## amorphous In-Ga-Zn oxide (In:Ga:Zn = 2:2:1), Zn atom (bonded to 4 O; 3.26 Å from the defect) at interstitial H (charge -1; as a hydroxyl; nearest metals Zn at 2.4 Å, In at 2.7 Å, In at 2.8 Å, Ga at 2.9 Å and In at 3.1 Å)
HSE06 on r²SCAN geometries results
remark: such values missed their lab check; a learned potential made the glass; metals trap two of the electrons, and in HSE06 such forms are almost never as stable as charge +1; the sign means little, as η is near 1
quadrupole coupling C_Q of ⁶⁷Zn: 16.0 MHz

## amorphous ternary oxide containing indium and zinc in a mole ratio of 1 to 3, Zn atom (bonded to 5 O; to 4 O without the defect; 2.30 Å from the defect) at interstitial H (charge -1; as a hydroxyl; nearest metals Zn at 2.3 Å, Zn at 2.5 Å, Zn at 2.6 Å, In at 2.7 Å and Zn at 3.0 Å)
LAK on r²SCAN geometries results
remark: such values missed their lab check; a learned potential made the glass; it may ionize in a larger cell; metals trap two of the electrons, and in HSE06 such forms are almost never as stable as charge +1
quadrupole coupling C_Q of ⁶⁷Zn: 18.9 MHz

## underdense amorphous InGaZnO₄ of density 4.75 g/cm³, Zn atom (bonded to 4 O; 3.54 Å from the defect) at interstitial H (charge -1; as a hydroxyl; nearest metals Zn at 2.4 Å, In at 2.6 Å, In at 2.6 Å, In at 2.9 Å and Zn at 3.2 Å)
r2SCAN results
remark: such values missed their lab check; a learned potential made the glass; it may ionize in a larger cell; metals trap two of the electrons, and in HSE06 such forms are almost never as stable as charge +1
quadrupole coupling C_Q of ⁶⁷Zn: -21.0 MHz
field-gradient asymmetry η: 0.76

## In-Ga-Zn oxide (amorphous, 1:3:6 metal atomic ratio), Zn atom (bonded to 4 O at 1.91 to 2.03 Å), defect-free, melt-quenched sample 4
HSE06 on r²SCAN geometries results
remark: such values missed their lab check; a learned potential made the glass
quadrupole coupling C_Q of ⁶⁷Zn: 23.9 MHz

## In-Ga-Zn oxide (amorphous, 5:1:6 metal atomic ratio), Zn atom (bonded to 5 O; to 4 O without the defect; 2.61 Å from the defect) at interstitial H (charge +1; as a hydroxyl; nearest metals Zn at 2.6 Å, Ga at 2.7 Å, Zn at 2.8 Å, Zn at 2.8 Å and In at 2.9 Å)
r2SCAN results
remark: such values missed their lab check; a learned potential made the glass
quadrupole coupling C_Q of ⁶⁷Zn: -26.7 MHz
field-gradient asymmetry η: 0.42

## amorphous ternary oxide containing gallium and zinc in a mole ratio of 1 to 5, Zn atom (bonded to 4 O; 3.15 Å from the defect) at interstitial H (charge +1; as a hydroxyl; nearest metals Zn at 2.3 Å, Zn at 2.4 Å, Zn at 2.5 Å, Zn at 2.7 Å and Zn at 2.7 Å)
r2SCAN results
remark: such values missed their lab check; a learned potential made the glass; includes a lasting rearrangement of the glass
quadrupole coupling C_Q of ⁶⁷Zn: 15.5 MHz
field-gradient asymmetry η: 0.07

## In-Ga-Zn oxide (amorphous, 3:1:1 metal atomic ratio), Zn atom (bonded to 4 O and 1 H; to 4 O without the defect; 1.88 Å from the defect) at an O vacancy holding one H (charge +1; as H on metal; the missing O was bonded to 2 In and 1 Zn; nearest metals In at 1.8 Å, Zn at 1.9 Å, In at 2.1 Å, In at 3.3 Å and Zn at 3.4 Å)
r2SCAN results
remark: such values missed their lab check; a learned potential made the glass; includes a lasting rearrangement of the glass
quadrupole coupling C_Q of ⁶⁷Zn: 27.4 MHz
field-gradient asymmetry η: 0.43

## In-Ga-Zn oxide (amorphous, 2:1:2 metal atomic ratio), Zn atom (bonded to 3 O; to 4 O without the defect; 1.64 Å from the defect) at an O vacancy (charge 0; the missing O was bonded to 1 In, 1 Ga and 1 Zn; nearest metals Ga at 1.6 Å, Zn at 1.6 Å, In at 2.0 Å, In at 3.5 Å and Ga at 3.6 Å)
r2SCAN results
remark: such values missed their lab check; a learned potential made the glass
quadrupole coupling C_Q of ⁶⁷Zn: -15.9 MHz
field-gradient asymmetry η: 0.28

## In-Ga-Zn oxide (amorphous, 2:1:3 metal atomic ratio), Zn atom (bonded to 4 O; 2.83 Å from the defect) at interstitial H (charge -1; as H on metal; nearest metals Zn at 1.6 Å, Zn at 1.9 Å, Zn at 2.8 Å, Zn at 3.0 Å and In at 3.1 Å)
HSE06 on r²SCAN geometries results
remark: such values missed their lab check; a learned potential made the glass; the structure isn't a minimum in HSE06; usually not the lowest form at this charge
quadrupole coupling C_Q of ⁶⁷Zn: 25.9 MHz

## amorphous ternary oxide containing indium and zinc in a mole ratio of 1 to 2, Zn atom (bonded to 3 O; to 4 O without the defect; 1.67 Å from the defect) at an O vacancy (charge 0; the missing O was bonded to 2 In and 2 Zn; nearest metals Zn at 1.7 Å, In at 1.8 Å, In at 2.1 Å, Zn at 2.9 Å and Zn at 3.5 Å)
LAK on r²SCAN geometries results
remark: such values missed their lab check; a learned potential made the glass; it may ionize in a larger cell
quadrupole coupling C_Q of ⁶⁷Zn: 13.1 MHz

## In-Ga-Zn oxide (amorphous, 3:1:2 metal atomic ratio), Zn atom (bonded to 4 O; to 5 O without the defect; 3.26 Å from the defect) at interstitial H (charge -1; as a hydroxyl; nearest metals In at 2.7 Å, In at 2.8 Å, In at 2.8 Å, Ga at 2.9 Å and Zn at 3.3 Å)
r2SCAN results
remark: such values missed their lab check; a learned potential made the glass; it may ionize in a larger cell; metals trap two of the electrons, and in HSE06 such forms are almost never as stable as charge +1
quadrupole coupling C_Q of ⁶⁷Zn: 18.5 MHz
field-gradient asymmetry η: 0.40

## amorphous ternary oxide containing gallium and zinc in a mole ratio of 2 to 1, Zn atom (bonded to 4 O; 2.60 Å from the defect) at interstitial H (charge -1; as a hydroxyl; nearest metals Zn at 2.6 Å, Zn at 2.6 Å, Zn at 2.6 Å, Zn at 2.7 Å and Zn at 2.7 Å)
LAK on r²SCAN geometries results
remark: such values missed their lab check; a learned potential made the glass; metals trap two of the electrons, and in HSE06 such forms are almost never as stable as charge +1; includes a lasting rearrangement of the glass
quadrupole coupling C_Q of ⁶⁷Zn: -35.6 MHz

## In-Ga-Zn oxide (amorphous, 1:1:2 metal atomic ratio), Zn atom (bonded to 4 O; 3.99 Å from the defect) at an O vacancy (charge 0; the missing O was bonded to 1 In, 1 Ga and 2 Zn; nearest metals Zn at 1.6 Å, Zn at 1.7 Å, In at 2.1 Å, Ga at 2.9 Å and Ga at 3.7 Å)
LAK on r²SCAN geometries results
remark: such values missed their lab check; a learned potential made the glass; includes a lasting rearrangement of the glass
quadrupole coupling C_Q of ⁶⁷Zn: -32.8 MHz

## amorphous ternary oxide containing indium and zinc in a mole ratio of 1 to 5, Zn atom (bonded to 4 O; 3.48 Å from the defect) at interstitial H (charge -1; as H on metal; nearest metals Zn at 1.7 Å, Zn at 1.9 Å, Zn at 2.3 Å, Zn at 2.6 Å and Zn at 3.1 Å)
HSE06 on r²SCAN geometries results
remark: such values missed their lab check; a learned potential made the glass; usually not the lowest form at this charge
quadrupole coupling C_Q of ⁶⁷Zn: 34.9 MHz

## amorphous In-Ga-Zn oxide (In:Ga:Zn = 5:1:3), Zn atom (bonded to 4 O at 1.97 to 2.01 Å), defect-free, quenched sample 2
HSE06 on r²SCAN geometries results
remark: such values missed their lab check; a learned potential made the glass
quadrupole coupling C_Q of ⁶⁷Zn: 20.2 MHz

## amorphous In-Ga-Zn oxide (In:Ga:Zn = 1:1:4), Zn atom (bonded to 4 O at 1.98 to 2.08 Å), defect-free, quenched sample 1
r2SCAN results
remark: such values missed their lab check; a learned potential made the glass
quadrupole coupling C_Q of ⁶⁷Zn: 36.1 MHz
field-gradient asymmetry η: 0.15